Within transition-state theory on rev-vdW-DF2//r2SCAN+rVV10, the reaction H* + H* → H2(g) (recombinative desorption) at the two atoms of one dimer (Si-H and Ge-H) on H-covered Si0.5Ge0.5(001)-2×1, strained to the lattice of Si (−2.0%) (2.36 nm² cell) (remark: r2SCAN+rVV10 missed its lab check on barriers; a higher saddle may lie on the way; one random arrangement of the alloy; other bonds change too; the surface rearranged as it relaxed) is found to have a log10 of the rate constant in s⁻¹ at 400 °C of -0.8, a log10 of the rate constant in s⁻¹ at 600 °C of 2.5, a log10 of the rate constant in s⁻¹ at 800 °C of 4.6 and a log10 of the rate constant in s⁻¹ at 1000 °C of 6.0.
Si–O bond cleavage in Si(OH)3-OGe(OH)3 (a cluster model of SiGe oxide) by HF in aqueous solution (3 additional explicit water molecules, 1 M etchant, associative mechanism) was studied in LC-ωPBE-D3(BJ)/SMD//B3LYP-D4 (remark: this method missed its lab check), where its effective activation Gibbs energy at 25 °C (maximum rise above the lowest preceding minimum, reactants included) equals 51.2 kJ mol⁻¹ and its log₁₀(k_TST/s⁻¹) per bond (25 °C, [etchant] = 1 M) equals 3.8.
gaseous Ti(CH2SiMe3)Cl3⁻ (doublet, anion of: trichloro(trimethylsilylmethyl)titanium) was studied in ωB97X-D3(BJ), where its largest ∠Cl–Ti–Cl equals 114 degrees.
Within PBEsol ΔSCF on r2SCAN geometries, a vacant zirconium site in monoclinic zirconia (P2_1/c, monoclinic) (charge -4, atom: Zr with 7 O at 1.95 to 2.41 Å, 3.2 Å from the defect) (remark: such values missed their lab check, which had only other elements) is found to have a ΔE_B(Zr 3d) relative to the perfect crystal of -0.99 eV.
Si(100)-(2×1), with one H on each dimer atom, after replacing 5.1 H per nm² by F (1.18 nm² cell) was studied in r2SCAN+rVV10 (remark: from a provisional projection), where its pre-modification mean ICOHP of the Si-Si back bonds that survive, at surface Si that becomes bonded to 1 added F equals -5.35 eV and its mean ICOHP of remaining silicon–silicon back bonds after the modification at surface Si attached to 1 added F equals -5.49 eV.
formation of C3H5⁻ (allyl anion) and neutral Ir by DEA to gaseous Ir(allyl) was studied in PBE0-D3(BJ)//ωB97X-D3(BJ) (remark: not checked against measurements; includes a large, rough spin-orbit shift), where its 0 K thermochemical threshold energy equals 2.60 eV.
Within HSE06 on r2SCAN geometries, diamond (Fd-3m structure) in which nitrogen substitutes for 1.56% of the carbon atoms (2.8×10²¹ impurities per cubic centimeter) (periodic dopant array, charge state q = 0, cell fixed to the undoped r2SCAN lattice, local symmetry 3m, no SOC) (remark: not checked against measurements) is found to have a calculated energy gap of the pure host crystal of 5.295 eV.
GaPdLi2 (F-43m, cubic) (single-crystalline, (111) top surface, in-plane current with I ⟂ [10-1], specularity parameter p = 0 at all surfaces) was studied in r2SCAN + a Boltzmann size-effect model (remark: not checked against measurements; its bulk resistivity comes from a calculation that missed its lab check), where its resistivity of a 5 nm wide square wire at 295 K equals 24.1 μΩ-cm, its resistivity of a 10 nm wide square wire at 295 K equals 16.2 μΩ-cm and its resistivity of a 20 nm wide square wire at 295 K equals 12.3 μΩ-cm.
Within r2SCAN+rVV10//rev-vdW-DF2, Ti(cyclo[CCHCHCHCH])(N(CH3)2)3 adsorbed on Si-terminated C54-TiSi2(111) (remark: the same calculation in rev-vdW-DF2 missed its lab check; the surface itself rearranges) is found to have a formation energy taking Ti(s), CH4(g), NH3(g) and H2(g) as the reference states of 9.65 eV.
one added water molecule (whole or as two hydroxyls) in amorphous In-Ga oxide (In:Ga = 2:1) (at a site beside a void where it rests at charge 0 as two hydroxyls, with O bonded to Ga at 1.91 Å, In at 2.25 Å, and O bonded to In at 2.09 Å, In at 2.13 Å) was studied in HSE06 (relaxed in HSE06) (remark: a learned potential made the glass; not checked against measurements, and a related check on crystals missed; one site in one model), where its total energy of the two-hydroxyl configuration minus that of the molecular configuration equals -0.73 eV.
Within ωB97M-V/SMD//B3LYP-D4 with 12 explicit outer waters plus a DLPNO-CCSD(T) correction found without them, the formation of [Zr(CHO2)(OH)3(H2O)2] and H2O from [Zr(OH)4(H2O)2] and CH2O2 in aqueous solution (ligand, in any protonation state: formate) (remark: not checked against measurements, and ωB97M-V/SMD's mean absolute error on binding constants is 1.8 log units) is found to have a log K at 25 °C of 4.7.
Within ωB97X-D3(BJ), gaseous ReBr5 (name: rhenium pentabromide) is found to have a smallest rhenium–bromine internuclear separation (central atom to ligand) of 2.342 angstrom, a largest Re–Br separation between centre and ligand of 2.432 angstrom, a minimum Br-Re-Br angle of 90 degrees and a largest ∠Br–Re–Br of 180 degrees.
A C atom (bonded to H and 2 C; C-C 1.35 to 1.50 Å) of gaseous 1-methylcyclopentadiene (MeCpH) (isolated molecule) was studied in RPBE ΔSCF on r2SCAN+rVV10 geometries, where its vacuum-referenced C 1s core-level binding energy calibrated against one experimental peak equals 289.68 eV and its C 1s BE shift from C with 4 bonded H neighbors in CH4 vapor equals -1.16 eV.
Within HSE06-D3(BJ)//r2SCAN+rVV10, the reaction [C4H4N]* + MoCl5 → Cl* + [C4H4N]MoCl4 at a full inhibitor layer of pyrrole (bound by pyrrole + OH* → C4H4N* + H2O; 2.7 per nm²) on non-crystalline Al2O3 with 7.2 surface OH groups per square nanometer (1.11 nm² surface unit cell) (remark: not checked against measurements; its electronic state is in doubt; one patch of a glass that a learned potential made; the slab has a lower form) is found to have a reaction energy from the separated reactants to the adsorbed products of 0.17 eV.
Within r2SCAN+rVV10, polar orthorhombic (Pca21) HfO2 with N on 3.12% of the anion sites and compensating vacancies on 1.56% of the O sites ((111) film at 0% biaxial strain, Hf32O61N2 cell) (remark: not checked against measurements) is found to have a unit-cell parameter a of 5.237 angstrom, a b of 5.020 angstrom and a cell parameter c of 5.061 angstrom.
Within DFT-HSE06, an O vacancy in amorphous In-Ga-Zn oxide (In:Ga:Zn = 10:1:1) (177-atom sample no. 3) (remark: a learned potential made the glass; not checked against measurements; corrected for the glass's own relaxation) is found to have an effective long-range hopping barrier with the deepest site as energy zero, charge +2 of 1.42 eV.
Within RPBE on r2SCAN geometries, In_Hf at the (0001) I2 stacking fault in hafnium (P6_3/mmc, hexagonal) (remark: not checked against measurements) is found to have an E_seg at the site nearest the fault plane, negative for binding of -0.363 eV.
Within r2SCAN+rVV10, the band of the symmetric C-H stretch of CH3 bonded to O (3 modes per cell) at the reacting site after the step O-H* + Hf(OMe)4 → O-Hf(OMe)3* + MeOH on hydroxylated monoclinic HfO2(-111), with 2.3 terminal OH and 2.3 bridging OH per nm² (1.3 nm² cell) (remark: not checked against measurements; the product may have lower forms) is found to have an out-of-plane IR intensity per cell of 130 km/mol.
gaseous ZrH3Cl (name: chlorotrihydridozirconium) was studied in ωB97X-D3(BJ), where its Hirshfeld atomic charge of Zr equals 0.69 e, its charge on each hydrogen atom by Hirshfeld partitioning equals -0.17 e and its Hirshfeld atomic charge of Cl equals -0.17 e.
Within HSE06 ΔSCF on r2SCAN+rVV10 geometries, a C atom (in a molecule with no bond to the surface; bonded to 3 H and N; one of 6 alike) of intact adsorbed HfCp(NMe2)3 on amorphous SiO2 with 4.1 Si-CH3 per nm² (coverage 0.69 per nm²) (remark: its lab check passed, but had no case like this; one small patch, and a learned potential made the glass) is found to have a C 1s BE (vs. E_vac of the adsorbate-free surface, one-point calibration to experiment) of 289.91 eV.
wurtzite Al0.75Sc0.25N with 8.33% of the anions replaced by P (fully relaxed Al36Sc12P4N44 supercell, one special quasi-random structure) was studied in r2SCAN+rVV10, where its mean Bader net atomic charge on aluminum equals 2.48 e, its mean Bader net atomic charge on scandium equals 1.88 e, its mean Bader net atomic charge on nitrogen equals -2.35 e and its mean Bader net atomic charge on phosphorus equals -2.14 e.
Within ωB97M-V/SMD//B3LYP-D4, the intermediate in the aqueous cleavage of the Hf-N bond of Hf(OH)3-NHHf(OH)3 (a cluster model of the oxidised surface of a nitride of Hf) by HF2⁻ (3 further explicit waters, etchant at 1 mol/L, a path on which the metal first binds the new group; at this point: with the bond whole and a new group other than water on the metal) is found to have a Wiberg bond index (WBI) for the Hf-N bond to the departing group of 0.47, an IAO partial charge of the central Hf of 1.74 e, a q_IAO(leaving N) of -0.99 e and a new-bond Hf–F Wiberg index of 0.63.
the reaction MoCp(CO)2(NO)* → Mo(CO)2(NO)* + (Cp)* on Mo(110) precovered with 4.6 H per nm² (1.75 nm² surface supercell) was studied in RPBE//rev-vdW-DF2 (remark: DFT didn't follow the whole path), where its reaction barrier measured from the adsorbed reactant equals 2.92 eV and its transition-state energy referenced to the vapour-phase reactant equals -0.50 eV.
Within TASK on r2SCAN geometries, Ge (Fd-3m) with Sb on 1.56% of the Ge sites (6.8×10²⁰ cm⁻³) (periodic array of neutral dopants, at the undoped r2SCAN lattice, no spin-orbit coupling, conduction band edge taken at L) (remark: not checked against measurements) is found to have an energy separation of the Γ valley from the lowest conduction band minimum in the undoped crystal of -0.077 eV, a doping-induced change in the conduction valley offset E_Γ − E_c of 0.025 eV, an E_c(0.81 ΓX) − E_CBM in the undoped host of 0.439 eV and a doping-induced shift of the conduction band valley at 0.81 of the way from Γ to X relative to the band edge of -0.023 eV.